[r2SCAN+U] orthorhombic CrFeSr₂O₅ in Pmc2₁: ΔH_f = -2.57 eV atom⁻¹
[r²SCAN] K12Hg2AsTe5 in R-3m: electronic contribution to the dielectric constant from r2SCAN = 4.01
[a learned potential, on slabs that it relaxed and DFT didn't] trigonal Hg₂Ti₆O₃ in P3̄m1: Wulff-averaged surface energy from slabs optimized by a machine learning interatomic potential without DFT relaxation = 1.39 J m-2, area fraction of the dominant facet family in the Wulff shape (MLIP-relaxed slabs, no DFT relaxation) = 52 %, flatness of the Wulff polyhedron based on surface slabs relaxed only with a machine-learned force field = 1.49, Wulff shape elongation (MLIP-relaxed slabs, no DFT relaxation) = 1, sphericity Ψ of the Wulff construction from slabs optimized with a machine-learned interatomic potential and not with DFT = 0.85
[r²SCAN] tetragonal InPt₂Sm₂ in P4/mbm: bulk elastic modulus = 102 GPa
[HSE] In3AlO6 in Pna21: computed electronic band gap = 3.19 eV
[r2SCAN+rVV10] rhombohedral ordered In₀.₅Ga₀.₅Te(0001) surface in R3m: γ_surf = 0.12 J m-2
[r²SCAN] orthorhombic MoYLu₃La₂Sb₂ in Amm2: shear modulus = 38 GPa, E-modulus = 94 GPa
[HSE] hexagonal Mo₃Na₄As₃H in P6₃/m: computed electronic band gap = 0.29 eV
[r2SCAN+rVV10] monoclinic BiCs₃Se₄ in P2₁/c: bulk elastic modulus = 15 GPa
[the study of a defect in HSE06 (with r2SCAN's lattice and size correction)] rhombohedral AlScO₃ in R3̄, F incorporated on the O sublattice: HSE06 depth of the F donor level below the CBM = 0.65 eV, HSE06-calculated depth ΔE of the deepest defect level from the closer of E_c and E_v = 0.65 eV
[HSE] orthorhombic Ba₃C₂N₄Te in Pnnm: computed lowest direct bandgap = 3.14 eV, computed energy gap including spin-orbit interaction = 3.05 eV, theoretical density = 4.22 g/cm^3, decomposition energy (negative if stable) = 47 meV atom⁻¹
[r²SCAN] hexagonal HfScN₂ in P6₃/mmc, neutral N vacancy: change in net magnetic moment per vacancy = -1.69 μ_B
[r²SCAN] RuTaO5 in P2/c, neutral O vacancy, O-rich: defect formation enthalpy ΔH_f = 2.43 eV
[r2SCAN+rVV10] CsK2Sc9Te12 in P-3m1: ΔH_f = -1.43 eV atom⁻¹
[r²SCAN] monoclinic Mo₄K₅SbO₁₆ in C2/c: net spin moment = 0.00 μB/atom
[r²SCAN] ZrVIr in Amm2: net spin moment = 0.00 μB/atom
[r²SCAN] orthorhombic RhGeP(100) surface in Pmn2₁: γ_surf = 1.36 J m-2
[r2SCAN+U] monoclinic ordered SrHf₀.₅Ti₀.₅O₃ in P2₁/c: V/N = 12.8 Å³/atom
[r²SCAN] Ir2In3 in I4/mmm: ΔH_f = -0.07 eV atom⁻¹
[r²SCAN] tetragonal Ga₂Sc₃ in P4/mbm, ISPIN = 1: theoretical density = 4.43 g/cm^3, cohesion energy = 4.15 eV atom⁻¹, total density of states (TDOS) at E_F = 0.669 per eV per atom
[r²SCAN] cubic Ir₂HfY(110) surface in Fm3̄m: γ_surf = 1.19 J m-2
[r2SCAN+U] monoclinic ordered W₀.₅Mo₀.₅O₃ in P2₁/c: net spin moment = 0.00 μB/atom
[r²SCAN] triclinic V₆NaO₁₅ in P1̄: V/N = 11.9 Å³/atom
[r²SCAN] monoclinic Mo₃Nb₂O₁₄ in Pm: theoretical density = 4.36 g/cm^3, decomposition energy (negative if stable) = 16 meV atom⁻¹, cohesion energy = 6.02 eV atom⁻¹